With LAK on r2SCAN geometries, we obtain for an O atom (bonded to 1 In and 3 Zn; 3.36 Å from the defect) at an O vacancy (charge 0; the missing O was bonded to 2 In, 1 Ga and 1 Zn; nearest metals In at 1.7 Å, In at 1.9 Å, Zn at 2.6 Å, Ga at 3.2 Å and Ga at 3.3 Å) in amorphous indium gallium zinc oxide with an atomic ratio of In:Ga:Zn = 5:1:3 (remark: such values missed their lab check; a learned potential made the glass) a quadrupole coupling C_Q of ¹⁷O of 2.37 MHz.